DFT results

According to r2SCAN meta-GGA, Co solute at the (11-22)[1-100] symmetrical tilt grain boundary in hcp Ru (one solute atom per 0.95 nm²) (remark: only its sign was checked against measurements; the host has moments that may be an artifact) has a change in ideal work of separation per segregant atom, Rice-Wang thermodynamic model, segregant at its most favourable site on either fracture surface (negative if embrittling) of -0.52 eV and a change in the Griffith work of interfacial separation due to the solute (most stable site on either fracture surface) of -0.09 J m⁻².
At the RPBE level, Al at the Σ5 (310)[001] symmetric tilt grain boundary in bcc Mo (one solute atom per 0.78 nm²) (remark: only its sign in r2SCAN was checked against measurements) shows a change in ideal work of separation per segregant atom, Rice-Wang thermodynamic model, segregant at its most favourable site on either fracture surface (negative if embrittling) of -0.99 eV.
According to r2SCAN meta-GGA, interstitial N at the metastable form of the coincidence interface of C54 TiSi2(001) with N-terminated wurtzite AlN(000-1) (one solute atom per 0.79 nm², matched at 4:9 surface cells, rotated by 0.1°, AlN strained by 2.5% and 1.9%, with a the shortest axis and c the longest) (remark: this method missed its lab check; an idealized interface, with no sites tried inside the AlN; the clean interface may be only metastable; the conductor would break within itself first) has a change in Griffith work of interfacial separation per solute atom (Rice-Wang, negative if embrittling), solute on the TiSi2 fracture surface of 0.27 eV and a solute-induced change in the work of separation per unit area, with the solute left on the TiSi2 fracture surface of 0.06 J m⁻².
According to RPBE, titanium at the [1-10] tilt Σ11 (332) symmetric coincidence-site-lattice grain boundary in FCC Cu (one solute atom per 1.20 nm²) (remark: only its sign in r2SCAN was checked against measurements) has a Δ(2γ_int) per solute atom in the Rice-Wang model, solute in the as-cleaved position (negative = embrittling) of 0.53 eV.
At the r2SCAN meta-GGA level, Cl substituting for Ru at the coincidence interface of RuAl(110) with Si-terminated 3C-SiC(111) (one solute atom per 1.64 nm², matched at 13:20 surface cells, rotated by 16.1°, SiC strained by 0.8% and -1.3%) (remark: this method missed its lab check; an idealized interface, with no sites tried inside the SiC; the host has moments that may be an artifact) shows a change in Griffith work of interfacial separation per solute atom (Rice-Wang, negative if embrittling), solute on the RuAl fracture surface of -2.80 eV and a solute-induced change in the work of separation per unit area, with the solute left on the RuAl fracture surface of -0.27 J m⁻².
At the RPBE level, a S_Ni substitutional defect at the Σ5 (310)[001] symmetric tilt GB in NiSi2 (fluorite) (one solute atom per 0.92 nm²) (remark: not checked against measurements; the fracture surfaces are metastable; the cut leaves faces that lie above the crystal's plain ones) shows a Δ(2γ_int) per solute atom in the Rice-Wang model, solute in the as-cleaved position (negative = embrittling) of 0.41 eV.
According to r2SCAN meta-GGA, nitrogen interstitial impurity at the Σ3 (111)[1-10] symmetric tilt grain boundary of CsCl-type RhAl (one solute atom per 0.61 nm²) (remark: not checked against measurements; the fracture surfaces are metastable) has a change in ideal work of separation per segregant atom, Rice-Wang thermodynamic model, segregant at its most favourable site on either fracture surface (negative if embrittling) of -1.55 eV, a change in the Griffith work of interfacial separation due to the solute (most stable site on either fracture surface) of -0.40 J m⁻² and an energy to transfer the solute from an interstitial site in bulk RhAl to its most stable site on either fracture surface of -2.83 eV.
According to DFT (PBEsol), Si at the Mo(110)/N-terminated wurtzite AlN(000-1) coincidence interface (one solute atom per 0.84 nm², matched at 6:5 surface cells, rotated by 19.5°, AlN strained by 1.4% and -0.6%) (remark: the same calculation in r2SCAN missed its lab check; an idealized interface, with no sites tried inside the AlN) has a change in ideal work of separation per segregant atom, Rice-Wang thermodynamic model, segregant on the Mo fracture surface (negative if embrittling) of -0.72 eV.